## GeH4/Ge(100) adsorption system, bare p(2×2) substrate with buckled dimers, 0.78 intact molecules per nm²
r²SCAN+rVV10 results
remark: at best metastable, as a reacted form is lower in r2SCAN+rVV10
deformation energy of the surface: 0.04 eV
deformation energy of the adsorbate: 0.07 eV
interaction energy of the deformed adsorbate and surface: -0.51 eV
nonlocal dispersion term of the adsorption energy: -0.19 eV
zero-point energy change on adsorption: 0.02 eV
highest harmonic wavenumber of the adsorbate: 2199 cm-1

## W(NtBu)2(NMe2)2 adsorbed on chlorinated monoclinic HfO2(-111), with 2.3 terminal Cl and 6.9 bridging Cl per nm², 0.57 intact molecules per nm²
r²SCAN+rVV10 results
deformation energy of the surface: 0.00 eV
deformation energy of the adsorbate: 0.02 eV
interaction energy of the deformed adsorbate and surface: -0.84 eV
nonlocal dispersion term of the adsorption energy: -0.68 eV

## atomic H adsorbed on fluorinated α-Al2O3(1-102), with 8.2 terminal F and 8.2 bridging F per nm², coverage 0.82 per nm²
r²SCAN+rVV10 results
remark: the surface is metastable, as it has a lower form
deformation energy of the surface: 0.00 eV
interaction energy of the deformed adsorbate and surface: -0.07 eV
nonlocal dispersion term of the adsorption energy: -0.03 eV
zero-point energy change on adsorption: 0.03 eV
highest harmonic wavenumber of the adsorbate: 242 cm-1

## HBr on anatase TiO2(101) fluorinated to 5.2 nm⁻² terminal F plus 5.2 nm⁻² bridging F, 0.86 intact molecules per nm²
r²SCAN+rVV10 results
deformation energy of the surface: 0.01 eV
deformation energy of the adsorbate: 0.00 eV
interaction energy of the deformed adsorbate and surface: -0.22 eV
nonlocal dispersion term of the adsorption energy: -0.12 eV
zero-point energy change on adsorption: 0.02 eV
highest harmonic wavenumber of the adsorbate: 2605 cm-1

## COS adsorbate on a distorted, bare cubic TaN(100) slab, 0.65 intact molecules per nm²
r²SCAN+rVV10 results
remark: the thin slab distorts; the surface is metastable, as it has a lower form; a bond of the surface opens
deformation energy of the surface: 2.44 eV
deformation energy of the adsorbate: 4.68 eV
interaction energy of the deformed adsorbate and surface: -9.93 eV
nonlocal dispersion term of the adsorption energy: -0.27 eV
zero-point energy change on adsorption: 0.03 eV
highest harmonic wavenumber of the adsorbate: 1060 cm-1

## HCOOH adsorbed on Ir(111)-(2×2)-O with 0.25 ML O in fcc hollows, 0.98 intact molecules per nm²
r²SCAN+rVV10 results
deformation energy of the surface: 0.09 eV
deformation energy of the adsorbate: 0.21 eV
interaction energy of the deformed adsorbate and surface: -1.43 eV
nonlocal dispersion term of the adsorption energy: -0.29 eV
zero-point energy change on adsorption: 0.04 eV
highest harmonic wavenumber of the adsorbate: 3088 cm-1

## O2 adsorbed on fluorinated bixbyite Y2O3(111) with 3.1 bridging F per nm², 0.52 intact molecules per nm²
r²SCAN+rVV10 results
deformation energy of the surface: 0.00 eV
deformation energy of the adsorbate: 0.00 eV
interaction energy of the deformed adsorbate and surface: -0.27 eV
nonlocal dispersion term of the adsorption energy: -0.12 eV
zero-point energy change on adsorption: 0.02 eV
highest harmonic wavenumber of the adsorbate: 1563 cm-1

## NH2 adsorbed on hydroxylated wurtzite ZnO(0001), with 5.6 bridging OH per nm², coverage 0.92 per nm², intact
r²SCAN+rVV10 results
remark: the gap nearly closes, so it's sensitive to the cell and method; the slab has an unscreened polarization field
deformation energy of the surface: 0.94 eV
deformation energy of the adsorbate: 0.01 eV
interaction energy of the deformed adsorbate and surface: -1.88 eV
nonlocal dispersion term of the adsorption energy: -0.14 eV
zero-point energy change on adsorption: 0.17 eV
highest harmonic wavenumber of the adsorbate: 3509 cm-1

## WF6 on H-terminated diamond(100)-(2×1), one H per dimer atom, 0.99 intact molecules per nm²
r²SCAN+rVV10 results
remark: the gap nearly closes, so it's sensitive to the cell and method
deformation energy of the surface: 0.00 eV
deformation energy of the adsorbate: 0.01 eV
interaction energy of the deformed adsorbate and surface: -0.32 eV
nonlocal dispersion term of the adsorption energy: -0.22 eV

## pyridine adsorbed on bare In0.5Ga0.5As(110), 0.69 intact molecules per nm²
r²SCAN+rVV10 results
remark: the alloy is an ordered stand-in
deformation energy of the surface: 0.21 eV
deformation energy of the adsorbate: 0.02 eV
interaction energy of the deformed adsorbate and surface: -1.55 eV
nonlocal dispersion term of the adsorption energy: -0.32 eV

## methanol on clean Mo(110), 0.89 intact molecules per nm²
r²SCAN+rVV10 results
remark: at best metastable, as a reacted form is lower in r2SCAN+rVV10
deformation energy of the surface: 0.07 eV
deformation energy of the adsorbate: 0.03 eV
interaction energy of the deformed adsorbate and surface: -1.07 eV
nonlocal dispersion term of the adsorption energy: -0.23 eV
zero-point energy change on adsorption: 0.04 eV
highest harmonic wavenumber of the adsorbate: 3670 cm-1

## SiH4 adsorbed on silicon (100)-(2×1) terminated with one F per dimer atom, 0.85 intact molecules per nm²
r²SCAN+rVV10 results
deformation energy of the surface: 0.02 eV
deformation energy of the adsorbate: 0.00 eV
interaction energy of the deformed adsorbate and surface: -0.26 eV
nonlocal dispersion term of the adsorption energy: -0.15 eV
zero-point energy change on adsorption: 0.05 eV
highest harmonic wavenumber of the adsorbate: 2261 cm-1

## SiMe2(NMe2)2 adsorbed on β-Si3N4(0001) with 6.0 F and 6.0 NH per nm², 0.67 intact molecules per nm²
r²SCAN+rVV10 results
deformation energy of the surface: 0.02 eV
deformation energy of the adsorbate: 0.13 eV
interaction energy of the deformed adsorbate and surface: -0.68 eV
nonlocal dispersion term of the adsorption energy: -0.46 eV

## PEt3 adsorbed on bare Cu(111), 0.67 intact molecules per nm²
r²SCAN+rVV10 results
deformation energy of the surface: 0.09 eV
deformation energy of the adsorbate: 0.09 eV
interaction energy of the deformed adsorbate and surface: -2.17 eV
nonlocal dispersion term of the adsorption energy: -0.62 eV

## InBr3 adsorbed on the α-cristobalite SiO2 (101) surface (4.9 single silanols nm⁻²), 0.61 intact molecules per nm²
r²SCAN+rVV10 results
deformation energy of the surface: 0.26 eV
deformation energy of the adsorbate: 0.13 eV
interaction energy of the deformed adsorbate and surface: -1.64 eV
nonlocal dispersion term of the adsorption energy: -0.28 eV
zero-point energy change on adsorption: 0.02 eV
highest harmonic wavenumber of the adsorbate: 272 cm-1

## SiCl4 on the bare (110) surface of rutile SnO2, 0.78 intact molecules per nm²
r²SCAN+rVV10 results
remark: at best metastable, as a reacted form is lower in r2SCAN+rVV10
deformation energy of the surface: 0.04 eV
deformation energy of the adsorbate: 0.05 eV
interaction energy of the deformed adsorbate and surface: -1.01 eV
nonlocal dispersion term of the adsorption energy: -0.44 eV
zero-point energy change on adsorption: 0.02 eV
highest harmonic wavenumber of the adsorbate: 653 cm-1

## acetic acid on the clean RuO2(110) surface, 0.85 intact molecules per nm²
r²SCAN+rVV10 results
remark: the slab's magnetism is unchecked; the slab's magnetism is probably much exaggerated; at best metastable, as a reacted form is lower in r2SCAN+rVV10
deformation energy of the surface: 0.14 eV
deformation energy of the adsorbate: 0.49 eV
interaction energy of the deformed adsorbate and surface: -2.46 eV
nonlocal dispersion term of the adsorption energy: -0.29 eV

## SiMe3(NMe2) adsorbed on bare CoSi2(111), ending in a Si-Co-Si trilayer, 0.91 intact molecules per nm²
r²SCAN+rVV10 results
deformation energy of the surface: 0.14 eV
deformation energy of the adsorbate: 0.43 eV
interaction energy of the deformed adsorbate and surface: -1.68 eV
nonlocal dispersion term of the adsorption energy: -0.58 eV

## HCl adsorbed on TiN(111) with a full monolayer of NH at the next N lattice sites, 1.08 intact molecules per nm²
r²SCAN+rVV10 results
remark: an idealized termination; at best metastable, as a reacted form is lower in r2SCAN+rVV10
deformation energy of the surface: 0.06 eV
deformation energy of the adsorbate: 0.02 eV
interaction energy of the deformed adsorbate and surface: -0.45 eV
nonlocal dispersion term of the adsorption energy: -0.13 eV
zero-point energy change on adsorption: 0.04 eV
highest harmonic wavenumber of the adsorbate: 2572 cm-1

## HCl on a single free h-BN sheet, 0.74 intact molecules per nm²
r²SCAN+rVV10 results
deformation energy of the surface: 0.01 eV
deformation energy of the adsorbate: 0.01 eV
interaction energy of the deformed adsorbate and surface: -0.21 eV
nonlocal dispersion term of the adsorption energy: -0.08 eV
zero-point energy change on adsorption: 0.04 eV
highest harmonic wavenumber of the adsorbate: 2741 cm-1

## Zr(NMe2)4 adsorbed on bare Rh(111), 1.01 intact molecules per nm²
r²SCAN+rVV10 results
deformation energy of the surface: 0.64 eV
deformation energy of the adsorbate: 1.12 eV
interaction energy of the deformed adsorbate and surface: -5.90 eV
nonlocal dispersion term of the adsorption energy: -1.50 eV

## Cl2 on unpassivated InP(110), 0.68 intact molecules per nm²
r²SCAN+rVV10 results
remark: at best metastable, as a reacted form is lower in r2SCAN+rVV10
deformation energy of the surface: 0.06 eV
deformation energy of the adsorbate: 0.33 eV
interaction energy of the deformed adsorbate and surface: -1.00 eV
nonlocal dispersion term of the adsorption energy: -0.17 eV
zero-point energy change on adsorption: 0.01 eV
highest harmonic wavenumber of the adsorbate: 267 cm-1

## HCl/Si0.5Ge0.5(100)-p(2×2), bare surface, buckled dimers, 0.82 intact molecules per nm²
r²SCAN+rVV10 results
remark: one random arrangement of the alloy; at best metastable, as a reacted form is lower in r2SCAN+rVV10
deformation energy of the surface: 0.08 eV
deformation energy of the adsorbate: 0.02 eV
interaction energy of the deformed adsorbate and surface: -0.49 eV
nonlocal dispersion term of the adsorption energy: -0.13 eV
zero-point energy change on adsorption: 0.03 eV
highest harmonic wavenumber of the adsorbate: 2424 cm-1

## acetylacetone (enol) adsorbed on bare Cu2O(111), coverage 0.81 per nm², intact
r²SCAN+rVV10 results
deformation energy of the surface: 0.40 eV
deformation energy of the adsorbate: 0.47 eV
interaction energy of the deformed adsorbate and surface: -2.32 eV
nonlocal dispersion term of the adsorption energy: -0.34 eV

## Mo(CO)6 on clean Pt(111), 0.94 intact molecules per nm²
r²SCAN+rVV10 results
remark: the program warned about an electronic state; at best metastable, as a reacted form is lower in r2SCAN+rVV10
deformation energy of the surface: 0.60 eV
deformation energy of the adsorbate: 2.56 eV
interaction energy of the deformed adsorbate and surface: -6.11 eV
nonlocal dispersion term of the adsorption energy: -0.96 eV

## atomic O on hydroxylated m-ZrO2(-111) (4.5 bridging OH/nm²), θ = 0.75 nm⁻²
r²SCAN+rVV10 results
remark: a bond of the surface opens
deformation energy of the surface: 1.57 eV
interaction energy of the deformed adsorbate and surface: -4.23 eV
nonlocal dispersion term of the adsorption energy: -0.13 eV
zero-point energy change on adsorption: 0.10 eV
highest harmonic wavenumber of the adsorbate: 899 cm-1

## MeSO3H adsorbed on bare W(110), 0.88 intact molecules per nm²
r²SCAN+rVV10 results
remark: at best metastable, as a reacted form is lower in r2SCAN+rVV10
deformation energy of the surface: 0.15 eV
deformation energy of the adsorbate: 0.29 eV
interaction energy of the deformed adsorbate and surface: -1.64 eV
nonlocal dispersion term of the adsorption energy: -0.37 eV

## SiF4 on clean Ru(0001), 0.99 intact molecules per nm²
r²SCAN+rVV10 results
deformation energy of the surface: 0.00 eV
deformation energy of the adsorbate: 0.00 eV
interaction energy of the deformed adsorbate and surface: -0.35 eV
nonlocal dispersion term of the adsorption energy: -0.25 eV
zero-point energy change on adsorption: 0.00 eV
highest harmonic wavenumber of the adsorbate: 1018 cm-1

## Hf(OMe)4 adsorbed on Co(0001), with a full layer of H in fcc hollows, 1.19 intact molecules per nm²
r²SCAN+rVV10 results
deformation energy of the surface: 0.01 eV
deformation energy of the adsorbate: 0.07 eV
interaction energy of the deformed adsorbate and surface: -0.79 eV
nonlocal dispersion term of the adsorption energy: -0.60 eV

## CoCp(CO)2 adsorbed on amorphous InGaZnO4 with 6.9 OH per nm², 0.86 intact molecules per nm²
r²SCAN+rVV10 results
remark: one small patch, and a learned potential made the glass; the surface is metastable, as it has a lower form
deformation energy of the surface: 0.14 eV
deformation energy of the adsorbate: 0.02 eV
interaction energy of the deformed adsorbate and surface: -1.07 eV
nonlocal dispersion term of the adsorption energy: -0.42 eV

## TMA precursor adsorbed on bare Pd(111), 0.95 intact molecules per nm²
r²SCAN+rVV10 results
remark: partly dissociated, with a bond stretched by over 18%
deformation energy of the surface: 0.16 eV
deformation energy of the adsorbate: 3.40 eV
interaction energy of the deformed adsorbate and surface: -5.93 eV
nonlocal dispersion term of the adsorption energy: -0.57 eV

## O3 on unpassivated GaN(10-10), 1.01 intact molecules per nm²
r²SCAN+rVV10 results
remark: at best metastable, as a reacted form is lower in r2SCAN+rVV10
deformation energy of the surface: 0.74 eV
deformation energy of the adsorbate: 1.50 eV
interaction energy of the deformed adsorbate and surface: -4.93 eV
nonlocal dispersion term of the adsorption energy: -0.20 eV
zero-point energy change on adsorption: 0.05 eV
highest harmonic wavenumber of the adsorbate: 914 cm-1